DFT (PBE) gives AlNbO4 (P-4m2) a lowest zone-center optical phonon frequency (negative if imaginary) of 49.81 cm⁻¹, a direction-averaged optical dielectric constant of 6.115, a directionally averaged long-wavelength refractive index of 2.473 and a signed birefringence (nε − nω) of -0.374.
DFT (PBEsol) predicts that zinc-blende FeN (F-43m) (-2.4% biaxial strain in the (001) plane) has a lowest zone-center optical phonon frequency (negative if imaginary) of 664.1 cm⁻¹.
RPBE predicts that IrO2 (P42/mnm) has a lowest zone-center optical phonon frequency (negative if imaginary) of 169.6 cm⁻¹.
DFT (PBE) predicts that TiSnO4 (Pnc2) has a lowest zone-center optical phonon frequency (negative if imaginary) of 143.1 cm⁻¹, a direction-averaged optical dielectric constant of 5.592 and a directionally averaged long-wavelength refractive index of 2.365.